Formula	Symmetry	Functional	Remark	Result
Cr2PtAu5	I4/mmm	r2SCAN+rVV10	-	total magnetic moment per atom 1.12 μ_B/atom
LiFeF6	P312, trigonal	HSE	-	total magnetic moment per atom 0.38 μ_B/atom
Y4SiGe3O14	Pm, monoclinic	r²SCAN	-	ε_∞ (isotropic average) 3.303; zero-frequency electronic refractive index (directional average) 1.817
Pb3Zn2S5	C2/m	PET-OMAD-S (machine-learned potential)	without LO-TO splitting	highest-frequency Γ mode without LO–TO splitting 344 1/cm